DFT results

Sc4AuSnN in Cmcm; DFT-r2SCAN; imaginary part of the interband dielectric function at 0.5 eV: 29; imaginary part of the interband dielectric function at 0.75 eV: 26; imaginary part of the interband dielectric function at 1 eV: 25; imaginary part of the interband dielectric function at 1.25 eV: 21; imaginary part of the interband dielectric function at 1.5 eV: 16; imaginary part of the interband dielectric function at 2 eV: 17
Ga₂Au₂La in P4/nmm; DFT-r2SCAN; imaginary part of the interband dielectric function at 3 eV: 8.4; imaginary part of the interband dielectric function at 5 eV: 7.5
MnMo₄V₅ in P4/mmm; DFT-r2SCAN; imaginary part of the interband dielectric function at 0.5 eV: 112; imaginary part of the interband dielectric function at 0.75 eV: 58; imaginary part of the interband dielectric function at 1 eV: 40; imaginary part of the interband dielectric function at 1.25 eV: 41; imaginary part of the interband dielectric function at 1.5 eV: 32; imaginary part of the interband dielectric function at 2 eV: 28
Cu₂Pt₅Ge in Pbam; DFT-r2SCAN; imaginary part of the interband dielectric function at 3 eV: 12; imaginary part of the interband dielectric function at 5 eV: 6.9
AlRuSc in I4mm; DFT-r2SCAN; imaginary part of the interband dielectric function at 3 eV: 13; imaginary part of the interband dielectric function at 5 eV: 8.4
AuRhSr₂ in P2₁/m; DFT-r2SCAN; imaginary part of the interband dielectric function at 0.5 eV: 32; imaginary part of the interband dielectric function at 0.75 eV: 29; imaginary part of the interband dielectric function at 1 eV: 30; imaginary part of the interband dielectric function at 1.25 eV: 22; imaginary part of the interband dielectric function at 1.5 eV: 19; imaginary part of the interband dielectric function at 2 eV: 15
RhFeHf₂ in P4/mmm; DFT-r2SCAN; imaginary part of the interband dielectric function at 0.5 eV: 38; imaginary part of the interband dielectric function at 0.75 eV: 30; imaginary part of the interband dielectric function at 1 eV: 24; imaginary part of the interband dielectric function at 1.25 eV: 20; imaginary part of the interband dielectric function at 1.5 eV: 23; imaginary part of the interband dielectric function at 2 eV: 20
AlNiTm in P6̄2m; DFT-r2SCAN; imaginary part of the interband dielectric function at 0.5 eV: 49; imaginary part of the interband dielectric function at 0.75 eV: 41; imaginary part of the interband dielectric function at 1 eV: 29; imaginary part of the interband dielectric function at 1.25 eV: 25; imaginary part of the interband dielectric function at 1.5 eV: 15; imaginary part of the interband dielectric function at 2 eV: 19